{"compound": "LiIn2AsS2", "space_group": "I-4m2", "method": "HSE06", "calculated least direct gap [eV]": 1.58}
{"compound": "C6H5OF", "space_group": "P21", "system": "(011) surface", "method": "r2SCAN+rVV10", "surface energy [J/m²]": 0.15}